[r2SCAN with spin–orbit coupling] In1 O4 Sc1 Zn1 (Imma): valence spin splitting = 0.00 meV, valence spin splitting coefficient α = 0.00 eV Å, conduction spin splitting = 0.00 meV, conduction spin splitting coefficient α = 0.00 eV Å
[r²SCAN] Ag1 Au1 Ga1 Mg1 (F-43m): colour CIELAB (L*) = 84, colour CIELAB (a*) = 0.00, colour CIELAB (b*) = -4, colour CIELAB (C*) = 4
[r²SCAN] In1 Sn3 Ti12 (Pmmm): electrons per atom (filled shells, Sn 5s) = 1.4, band centre from the Fermi level (filled shells, Sn 5s) = -8.29 eV, electrons per atom (filled shells, Sn 5p) = 3.4, band centre from the Fermi level (filled shells, Sn 5p) = -3.03 eV
[r²SCAN] Ge4 In1 Rh1 Y4 (C2/m): resistivity times mean free path along worst axis = 88.5 ×10⁻¹⁶ Ω m²
[r²SCAN] Au7 Sb1 Sr2 (P-4m2): mean interband ε2 from 800 to 2500 nm = 33
[r²SCAN] La2 Ru1 Zn4 (P4/nmm): bulk modulus = 85 GPa
[r²SCAN] Au3 Ca2 Ga4 Ge1 (P-4m2): nearest neighbours (Au–Ga) = 2.49 Å, nearest neighbours (Ga–Ge) = 2.62 Å, nearest neighbours (Ca–Ga) = 3.27 Å
[r2SCAN+rVV10] C8H5NO4 (Pna21): formation energy = -0.2 eV/atom